When an inhibitor layer of bis(dimethylamino)dimethylsilane (bound by SiMe2(NMe2)2 → SiC6H17N2* + ½ H2) on clean (0001) surface of ruthenium (supercell area of 1.57 nm²) is calculated with optB88-vdW//r2SCAN+rVV10 (remark: r2SCAN+rVV10 missed its lab check on layers' densities and losses), the saturation coverage (until sites run out or further molecules gain over 1.5 eV less than the first) is 1.9 molecules per nm².

We ran rev-vdW-DF2 on Ni(111) slab with a C2H5 adsorbate layer (A = 0.85 nm²) and found that its work function (8.3 per nm²) is 3.74 eV and its mean Bader charge per adsorbate (8.3 per nm²) is -0.26 e.

When the reaction [C5HF6O2]* + HfCp(NMe2)3 → NMe2* + [C5HF6O2]Hf(C5H5)(NMe2)2 (HfCp(NMe2)3 = (cyclopentadienyl)tris(dimethylamido)hafnium) at a full inhibitor layer of hexafluoroacetylacetone (enol) (bound by Hhfac + NH2* → C5HO2F6* + NH3; 1.7 per nm²) on NH2/NH-terminated amorphous Si3N4 (4.3 NH2/nm², 4.3 NH/nm²) (1.16 nm² periodic slab, gas held at 10 Pa) is calculated with transition-state theory on optB88-vdW//r2SCAN+rVV10 (remark: not checked against measurements; a higher saddle may lie on the way; its edge-sharing tetrahedra may be unusually reactive; one patch of a glass that a learned potential made; the slab has a lower form; with estimated vibrations), the log10 of the rate constant of the reaction from the adsorbed state in s⁻¹ (250 °C) is -17.2.

When the gas-phase reaction Zn(allyl)Cl → ZnCl + allyl is calculated with PBE0-D3(BJ) (remark: not checked against measurements), the bond dissociation enthalpy at 298 K is 228.1 kJ/mol and the reaction entropy at 298 K and 1 bar is 146 J/(mol K).

When SiH2I adsorbed on Si-terminated CoSi2(111) precovered with 6.3 I per nm² (1.12 nm² cell) is calculated with rev-vdW-DF2 (remark: this method missed its lab check on clean surfaces), the formation energy (against SiH4(g), HI(g) and H2(g)) is -1.01 eV and the change in adsorption energy from the clean surface (positive if weaker) is 0.79 eV.

We ran r2SCAN-D4//ωB97X-D3(BJ) on dissociative electron attachment to gas-phase WF4(NH2) yielding WF3(NH2)⁻ + F (remark: not checked against measurements) and found that its thermochemical threshold energy at 0 K is 4.29 eV.

We ran RPBE//rev-vdW-DF2 on C5H4Et adsorbed on Rh(111) (A = 1.01 nm²) (remark: not checked against measurements; a forced packing, past saturation) and found that its mean formation energy per adsorbate (4.0 per nm², against CH4(g) and H2(g)) is 8.90 eV.

We ran PBEsol ΔSCF on r2SCAN+rVV10 geometries on a Si atom (in ClH2Si; bonded to 2 H and Cl, and to O of the surface) of reacted SiH2Cl2 (split into ClH2Si (on O and Zn) and Cl (on Ga)) on bare non-crystalline InGaZnO4 (θ = 0.86 nm⁻²) (remark: its lab check passed, but had no case like this; one small patch, and a learned potential made the glass; other products may be lower) and found that its core-level Si 2p3/2 binding energy (from the vacuum level of the adsorbate-free surface, calibrated to one measured line) is 107.86 eV.

When the reaction O-H* + Zr(NMe2)4 → O-Zr(NMe2)3* + HNMe2 (Zr(NMe2)4 = tetrakis(dimethylamido)zirconium) at a full inhibitor layer of (dimethylamino)trimethylsilane (bound by SiMe3(NMe2) + H* → SiC3H9* + C2H7N; 2.8 per nm²), less one molecule per cell, on a-SiO2 with an OH site density of 4.1 sites/nm² (1.45 nm² periodic slab, gas held at 10 Pa) is calculated with transition-state theory on optB88-vdW//r2SCAN+rVV10 (remark: not checked against measurements; one patch of a glass that a learned potential made; the slab has a lower form; with estimated vibrations), the Arrhenius activation energy of desorption of the gaseous product (250 °C) is 0.80 eV and the log10 of the rate constant of desorption of the gaseous product in s⁻¹ (250 °C) is 9.7.

We ran RPBE//r2SCAN+rVV10 on the etch step *AlF2 + *O + HF(g) + H2O(g) → *AlF2-F + *O-H + H2O(g) (HF splitting its H-F bond over AlF2 and O, with H2O as the proton's relay) on a-Al2O3 with F at an areal density of 7.2 × 10¹⁴ cm⁻² (starting site geometry: one Al bound to F (1.65 Å), F (1.72 Å), O (1.79 Å) and O (1.82 Å), cell area: 1.11 nm²) (remark: not checked against measurements; a higher saddle may lie on the way; one patch of a glass that a learned potential made; one site of one small amorphous model; other bonds change too; the barrier may be largely the molecule's release from another site; the saddle covers only a later part of the step; the surface is metastable, as it has a lower form) and found that its activation barrier (from the adsorbed state) is 0.88 eV and its transition-state energy (relative to the separated reactants) is -0.64 eV.

We ran GGA-PBEsol on randomly placed interstitial O atoms in W (space group Im-3m) (6.0 per 100 lattice sites) and found that its root-mean-square displacement of the atoms from their lattice sites is 0.12 Å, its largest principal strain against the perfect crystal at equal volume (in any cell, uncertain by up to 2 points) is 0.7 % and its mean number of W neighbors of an interstitial is 4.1.

When a neutral Si atom interacting with a neutral Ag atom in vacuum (lowest electronic state found, relative to the separated-atom limit) is calculated with scalar-relativistic PBE0 (remark: not checked against measurements), the interaction energy (0.5 Å apart) is 1226.3 eV, the interaction energy (0.6 Å apart) is 702.8 eV, the interaction energy (0.7 Å apart) is 430.0 eV, the interaction energy (0.8 Å apart) is 271.8 eV, the interaction energy (0.9 Å apart) is 166.7 eV and the interaction energy (1 Å apart) is 101.8 eV.